According to r2SCAN+D3(BJ), C10H34N4Li2O22P4 in P-1 has a volume per atom of 8 Å3/atom.
At the mBEEF level, TiRuCoCu in Pmmm shows an average DOS within approximately ±0.2 eV of the Fermi level of 0.491 states/eV per atom, a Fermi velocity averaged over the Fermi surface of 4.343 10⁵ m/s, a spin polarisation in the vicinity of the Fermi level of -42.53 % and a max. atomic spin moment m<sub>s</sub> of 1.585 μ_B.
At the GGA-PBEsol level, LiAlC<sub>4</sub>N<sub>4</sub> in P-43m shows a calculated band gap of 6.0 eV.
At the r2SCAN+rVV10 level, C<sub>16</sub>H<sub>8</sub>Te<sub>3</sub> in P2<sub>1</sub>2<sub>1</sub>2<sub>1</sub> shows a formation energy of 0.2 eV atom⁻¹.